DFT results

formula & system & theory & remark & result \\
\hline
a-SiO₂ (4.1 OH/nm²) & reaction O-H* + Hf(NMe2)4 → O-Hf(NMe2)3* + HNMe2 (Hf(NMe2)4 = tetrakis(dimethylamido)hafnium) at a full inhibitor layer of (dimethylamino)dimethyl(octyl)silane (bound by SiMe2(nOct)(NMe2) + H* → SiC10H23* + C2H7N; 2.8 per nm²), A = 1.45 nm², P = 10 Pa & transition-state theory on optB88-vdW//r2SCAN+rVV10 & not checked against measurements; a higher saddle may lie on the way; an unconfirmed saddle; one patch of a glass that a learned potential made; the slab has a lower form; with estimated vibrations & Arrhenius activation energy for reaction from the adsorbed state (250 °C) 2.81 eV; log10 of the rate constant from the adsorbed state in s⁻¹ at 250 °C -17.2; decadic logarithm of the reaction probability per incident molecule at 250 °C -24.6 \\
pristine Ru(0001) & reaction Co(iPr-amd)2 → Co(iPr-amd)* + iPr-amd* (Co(iPr-amd)2 = bis(N,N'-diisopropylacetamidinato)cobalt), 1.57 nm² of surface per supercell & optB88-vdW//r2SCAN+rVV10 & not checked against measurements & energy change from isolated reactants to adsorbed products, surface annealed -4.19 eV \\